* B-V2O5 in C2/c: DFT (r2SCAN) mean phonon frequency (V) 352 cm-1, mean phonon frequency (O) 457 cm-1
* YbBi2O4Br in P4/mmm: DFT (r2SCAN) mean phonon frequency (Yb) 124 cm-1, mean phonon frequency (Bi) 115 cm-1, mean phonon frequency (O) 395 cm-1, mean phonon frequency (Br) 86 cm-1